Calculated properties

solid Cu4(hmds)4 (molecular solid, P2/c, 2 f.u. per primitive cell) was studied in rev-vdW-DF2, where its mean Cu-N bond length equals 1.915 Å, its mean bridged Cu-Cu distance equals 2.644 Å, its shortest intermolecular H-H contact equals 2.18 Å, its shortest intermolecular C-C contact equals 3.44 Å and its shortest intermolecular C-H contact equals 2.94 Å. Within rev-vdW-DF2, solid Cu(C4H2Cl6N3)2 (C4H2Cl6N3 has SMILES N=C(N=C([NH-])C(Cl)(Cl)Cl)C(Cl)(Cl)Cl) (molecular crystal, space group P-1, 1 formula unit per primitive cell) is found to have a mean Cu-N bond length of 1.949 Å, a shortest intermolecular Cl-Cl contact of 3.45 Å, a shortest intermolecular Cl-N contact of 3.39 Å, a shortest intermolecular Cl-C contact of 3.68 Å and a shortest intermolecular Cu-Cl contact of 3.31 Å. Within rev-vdW-DF2, solid Cu(C9H15N2)2 (C9H15N2 has SMILES CCN=C(C)C=C1CCC[N-]1) (molecular solid, C2/c, 2 f.u. per primitive cell) is found to have a mean Cu-N bond length of 1.964 Å, a shortest intermolecular C-H contact of 2.64 Å, a shortest intermolecular N-H contact of 2.72 Å, a shortest intermolecular H-H contact of 2.28 Å and a shortest intermolecular Cu-C contact of 3.98 Å.